DFT results

LiAu3Te2 [R-3m] was studied in r2SCAN+rVV10, where its magnetic moment per atom equals 0.00 μB per atom.